Computed values

Formula  Symmetry  Case  Functional  Remark  Result
Mg3WPt12  P4/mmm  -  WC  -  density of states within about 0.4 eV of the Fermi level 0.696 states/eV per atom
Zr2Cu2Ga3  P2_1/m  neutral native gallium interstitial, supercell of 28 atoms  SOGGA  doubtful: the average over energy may be far from the value at the Fermi level itself, and can even change the other way  density of states within about 0.4 eV of the Fermi level 0.310 states/eV per atom
Ta2Ti3Pt3  Cmmm  -  hybrid DFT (HSE06)  -  density of states within about 0.4 eV of the Fermi level 0.717 states/eV per atom
SrLaTi2O6  P4/mmm  -  DFT-PBEsol  -  density of states within about 0.4 eV of the Fermi level 0.261 states/eV per atom
Hf2Ti2MoIr3  F222  -  SG4  -  density of states within about 0.4 eV of the Fermi level 0.552 states/eV per atom
SrPdSi3  I4mm  tin-on-silicon substitution (5-fold site), 1 out of 27  r2SCAN-L  -  density of states within about 0.4 eV of the Fermi level 0.335 states/eV per atom
theta-Al2Cu  -  tantalum-on-copper substitution, 6.25% Ta doping  DFT (LDA)  -  density of states within about 0.4 eV of the Fermi level 0.361 states/eV per atom
PdRh2Se4  I4_1/amd  neutral rhodium vacancy, supercell of 28 atoms  hybrid DFT (HSE06)  -  density of states within about 0.4 eV of the Fermi level 0.414 states/eV per atom
Ag3SF2  C2/m  phosphorus-on-sulfur substitution, 1 out of 5  r2SCAN-L  -  density of states within about 0.4 eV of the Fermi level 0.243 states/eV per atom
Nb2Cr3Co  R-3m  neutral niobium vacancy, supercell of 24 atoms  TM  -  density of states within about 0.4 eV of the Fermi level 1.226 states/eV per atom
HfSeTe  Cm  -  HSE06+D3(BJ)  -  density of states within about 0.4 eV of the Fermi level 0.080 states/eV per atom
NbV3S12  P1  -  vdW-DF2  -  density of states within about 0.4 eV of the Fermi level 0.345 states/eV per atom; spin polarisation near the Fermi level 7.60 %; largest spin moment on one atom 0.773 μB